DFT results

At the DFT-r2SCAN level, SiO2 (Fd-3m) (+3.6% strain applied along the [001] axis) shows a strain-induced change in total energy of 6.131 meV atom⁻¹ and a uniaxial stress (tension positive) of 3.449 GPa.

At the CHGNet 0.3.0 (machine-learned potential) level, BaCd2P2 (P-3m1) (-0.8% biaxial strain in the (0001) plane) shows a strain-induced change in total energy of 0.504 meV atom⁻¹ and a mean in-plane stress σ∥ (positive = tensile) of -0.392 GPa.

According to CHGNet 0.3.0 (machine-learned potential), ordered Mg0.2Zn0.8S (R3m) (-1.2% strain applied along the [11-20] axis) has a strain-induced change in total energy of 0.600 meV atom⁻¹ and a uniaxial stress (tension positive) of -0.750 GPa.

At the PET-OMAD-S (machine-learned potential) level, Ba2LaCu3O7 (Pmmm) (+3% strain applied along the [001] axis) shows a strain-induced change in total energy of 4.052 meV atom⁻¹ and a uniaxial stress (tension positive) of 3.115 GPa.

At the PET-OMat-S (machine-learned potential) level, smithsonite (ZnCO3) (R-3c) (biaxial ε∥ = -3%, (10-10) plane) shows a strain-induced change in total energy of 11.52 meV atom⁻¹ and a mean in-plane stress σ∥ (positive = tensile) of -6.415 GPa.

According to MACE-MPA-0 (machine-learned potential), Ag2Ni3Sn2 (C2/m) (-2.4% biaxial strain in the (001) plane) has a strain-induced change in total energy of 4.346 meV atom⁻¹ and a mean in-plane stress σ∥ (positive = tensile) of -1.504 GPa.

At the DFT-r2SCAN level, ordered NbWAs1.5P2.5 (Cm) (+1% strain applied along the [010] axis) shows a strain-induced change in total energy of 1.130 meV atom⁻¹ and a uniaxial stress (tension positive) of 2.012 GPa.

At the DFT-PBE level, GaAlNP (Pmm2) (-1% biaxial strain in the (001) plane) shows a strain-induced change in total energy of 1.730 meV atom⁻¹ and a mean in-plane stress σ∥ (positive = tensile) of -1.750 GPa.

According to DFT-PBE, CsLiCrO4 (F-43m) (biaxial ε∥ = -3%, (111) plane) has a strain-induced change in total energy of 7.551 meV atom⁻¹ and a mean in-plane stress σ∥ (positive = tensile) of -2.072 GPa.

According to DFT-PBE, HfNi2Si2 (I4/mmm) (biaxially strained by +2.4% in the (001) plane, cell otherwise fixed) (remark: doubtful) has a strain-induced change in total energy of 16.58 meV atom⁻¹.

At the DFT-PBEsol level, Ti2Si3C5 (R3m) (+1.6% strain applied along the [1-100] axis) shows a strain-induced change in total energy of 2.809 meV atom⁻¹ and a uniaxial stress (tension positive) of 5.022 GPa.

At the DFT-PBE level, cubic GaN (biaxial ε∥ = -0.75%, (001) plane) shows a strain-induced change in total energy of 1.051 meV atom⁻¹ and a mean in-plane stress σ∥ (positive = tensile) of -1.918 GPa.

According to WC, ordered Mg0.5Zn0.5O (P4/mmm) (biaxial ε∥ = -0.75%, (001) plane) has a strain-induced change in total energy of 1.281 meV atom⁻¹ and a mean in-plane stress σ∥ (positive = tensile) of -2.229 GPa.

At the RPBE level, PtNiSi2 (Pmc21) (biaxially strained by -2.25% in the (001) plane, cell otherwise fixed) (remark: doubtful: it includes the strain energy of another functional's geometry) shows a strain-induced change in total energy of 28.71 meV atom⁻¹.

At the DFT-PBE level, tetragonal SrC2 (+3% strain applied along the [110] axis) shows a strain-induced change in total energy of 3.181 meV atom⁻¹ and a uniaxial stress (tension positive) of 2.153 GPa.

At the DFT-PBE level, a sheet of WMoS2Se2 (+0.8% biaxial strain in its plane) shows a strain-induced change in total energy of 1.783 meV atom⁻¹ and a mean in-plane 2D stress (positive = tensile) of 1.168 N/m.

According to DFT-PBEsol, Hg2MgSTe2 (Imm2) (+2% [100] uniaxial strain, lateral dimensions fixed) has a strain-induced change in total energy of 2.694 meV atom⁻¹ and a uniaxial stress (tension positive) of 1.433 GPa.

At the SevenNet-0 (machine-learned potential) level, Ce3Tl (Pm-3m) (biaxially strained by +3% in the (001) plane, cell otherwise fixed) shows a strain-induced change in total energy of 13.57 meV atom⁻¹ and a mean in-plane stress σ∥ (positive = tensile) of 2.256 GPa.

At the DFT (LDA) level, t-Te (biaxially strained by +1.5% in the (11-20) plane, cell otherwise fixed) shows a strain-induced change in total energy of 4.658 meV atom⁻¹ and a mean in-plane stress σ∥ (positive = tensile) of 1.476 GPa.

According to PET-MAD-S 1.6 (machine-learned potential), La2C3 (I-43d) (+1.6% biaxial strain in the (001) plane) has a strain-induced change in total energy of 4.808 meV atom⁻¹ and a mean in-plane stress σ∥ (positive = tensile) of 2.774 GPa.

At the PET-OMat-S (machine-learned potential) level, γ-P3N5 (biaxially strained by +2.4% in the (001) plane, cell otherwise fixed) shows a strain-induced change in total energy of 18.61 meV atom⁻¹ and a mean in-plane stress σ∥ (positive = tensile) of 12.04 GPa.

According to rigid-ion Morse (force field), B4 MgO (+1.6% [11-20] uniaxial strain, lateral dimensions fixed) has a strain-induced change in total energy of 1.622 meV atom⁻¹ and a uniaxial stress (tension positive) of 2.671 GPa.

According to PET-OMat-S (machine-learned potential), NbMo2 (P-3m1) (under +3% shear between [1-100] and [0001]) has a strain-induced change in total energy of 4.634 meV atom⁻¹ and a shear stress of 2.995 GPa.

At the DFT-PBEsol level, ordered CuGa0.5Al0.5Te2 (I-4) (biaxial ε∥ = +0.5%, (001) plane) shows a strain-induced change in total energy of 0.274 meV atom⁻¹ and a mean in-plane stress σ∥ (positive = tensile) of 0.351 GPa.

According to DFT-r2SCAN, Ta2Nb3N5 (P-6m2) (-2.25% biaxial strain in the (0001) plane, other dimensions held) has a strain-induced change in total energy of 30.61 meV atom⁻¹ and a mean in-plane stress σ∥ (positive = tensile) of -21.18 GPa.

According to DFT-PBEsol, HfMoN2 (P-6m2) (under +3% shear between [11-20] and [1-100]) (remark: doubtful) has a strain-induced change in total energy of 1.436 meV atom⁻¹.

According to PBEsol+D3(BJ), Zn2PCl (P3m1) (biaxially strained by +1.5% in the (0001) plane, cell otherwise fixed) has a strain-induced change in total energy of 5.082 meV atom⁻¹ and a mean in-plane stress σ∥ (positive = tensile) of 2.510 GPa.

According to PET-MAD-S 1.6 (machine-learned potential), WPdSi (Pnma) (biaxial ε∥ = +2%, (001) plane) (remark: doubtful: it relaxed to a cell whose proportions differ from the given one's by over 8%) has a strain-induced change in total energy of 8.250 meV atom⁻¹ and a mean in-plane stress σ∥ (positive = tensile) of 4.468 GPa.

According to WC, NbAs (I41md) (biaxially strained by +2% in the (001) plane, cell otherwise fixed) has a strain-induced change in total energy of 17.72 meV atom⁻¹ and a mean in-plane stress σ∥ (positive = tensile) of 8.000 GPa.

According to GFN1-xTB (tight binding), zinc-blende GaAs (F-43m) (-1.5% biaxial strain in the (001) plane) has a strain-induced change in total energy of 2.905 meV atom⁻¹ and a mean in-plane stress σ∥ (positive = tensile) of -1.324 GPa.

At the PET-OMat-S (machine-learned potential) level, Ca2TiSiO6 (Fm-3m) (biaxial ε∥ = +1.5%, (001) plane) shows a strain-induced change in total energy of 5.106 meV atom⁻¹ and a mean in-plane stress σ∥ (positive = tensile) of 5.107 GPa.

According to DFT-r2SCAN, Ta2NbN3 (R32) (biaxial ε∥ = +0.8%, (10-10) plane) has a strain-induced change in total energy of 3.359 meV atom⁻¹ and a mean in-plane stress σ∥ (positive = tensile) of 6.294 GPa.